First-principles data

Task: estimate the HSE06 result for a substitutional manganese impurity at the vanadium site (Mn_V) in niobium vanadium oxide NbVO5 [Pnma] (substituted fraction x = 1/4).
Answer: substitution energy 5.39 eV

Task: estimate the optB86b-vdW result for a film, in (0001) orientation, of Fe2Al intermetallic (film thickness ~10 Å, {111}-oriented with respect to the parent cubic axes).
Answer: average DOS within approximately ±0.2 eV of the Fermi level 0.581 states/eV per atom, spin polarization P close to the Fermi level -18.79 % and maximum local spin moment 2.352 μB

Q: What does HSE06 give for a neutral vacant arsenic site (VAs) in Y3AsTe2 [P-3m1] (54-atom supercell, referenced to the pure elements) (remark: doubtful: it includes the strain energy of another functional's geometry)?
A: The energy of formation is 4.36 eV.

Q: What does rVV10 give for a substitutional lead impurity at the tantalum site (PbTa) (11-fold site) in tantalum silicide Ta5Si3 [Fmmm] (substituted fraction x = 1/20)?
A: The average DOS within approximately ±0.4 eV of the Fermi level is 0.398 states/eV per atom.

Q: What does PET-OMat-S (machine-learned potential) give for a substitutional phosphorus impurity at the sulfur site (PS) in Y4SeS2 [R-3m] (substituted fraction x = 1/8)?
A: The substitution energy is 0.55 eV.

Task: estimate the PBEsol result for a film, in (10-10) orientation, of gadolinium palladium antimonide GdPdSb (thickness of about 8 Å, with substitution of the outermost Pd by Ni).
Answer: average nearest-neighbour interatomic distance 2.641 Å, geometric thickness (center to center of the outermost atoms) 6.642 Å and distance from a substituted site to the nearest host atom in the film 2.472 Å

Q: What does HISS give for neutral antisite aluminum on the phosphorus sublattice (AlP) (next to 2 Al and 2 Ga) in Ga4AlP4As [I-4m2] (50-atom simulation cell)?
A: The calculated electronic gap between occupied and empty levels is 0.747 eV, the net spin magnetic moment per cell is 2 μB and the maximum local spin moment is 0.307 μB.

Q: What does r2SCAN+rVV10 give for Mn6Ge2P (10-10) [P-62m] (thickness t = 10.9 Å)?
A: The work function is 4.34 eV.